Calculated properties

* gaseous NHCl2, name: dichloroamine: ωB97M-V//ωB97X-D3(BJ) Cl 3p character of the added electron's orbital in the dissociated anion 88 %, N 2p character of the added electron's orbital in the dissociated anion 11 %, rms radius of the added electron's orbital after fragmentation of the anion 1.7 angstrom
* gaseous SeCl(NEtMe), name: chloro(ethylmethylamido)selenium: ωB97M-V//ωB97X-D3(BJ) Cl 3p character of the added electron's orbital in the dissociated anion 80 %, N 2p character of the added electron's orbital in the dissociated anion 8 %, Se 4p character of the added electron's orbital in the dissociated anion 5 %, C 2p character of the added electron's orbital in the dissociated anion 4 %, rms radius of the added electron's orbital after fragmentation of the anion 2.2 angstrom
* gaseous CHCl3, name: trichloromethane: ωB97M-V//ωB97X-D3(BJ) Cl 3p character of the added electron's orbital in the dissociated anion 78 %, C 2p character of the added electron's orbital in the dissociated anion 19 %, rms radius of the added electron's orbital after fragmentation of the anion 2.1 angstrom
* gaseous SnCl4(thf), name: tetrachloro(tetrahydrofuran)tin: ωB97M-V//ωB97X-D3(BJ) Cl 3p character of the added electron's orbital in the dissociated anion 49 %, Sn 5s character of the added electron's orbital in the dissociated anion 34 %, Sn 5p character of the added electron's orbital in the dissociated anion 12 %, rms radius of the added electron's orbital after fragmentation of the anion 2.3 angstrom
* gaseous NF2Cl, name: chlorodifluoroamine: ωB97M-V//ωB97X-D3(BJ) Cl 3p character of the added electron's orbital in the dissociated anion 96 %, rms radius of the added electron's orbital after fragmentation of the anion 1.3 angstrom